Computed values

PbSiGe2 [P3m1, #156], ε_biax = +1% in the (0001) plane | PET-OMAD-S (machine-learned potential) | volume per atom: 26 Å3/atom
hcp Ru [P63/mmc, #194], P = 5 GPa | AM05 | theoretical electronic band gap: 0.0 eV; vs lab value: Ru (hexagonal, P63/mmc) at ambient pressure: band gap = 0 eV (a metal, no gap)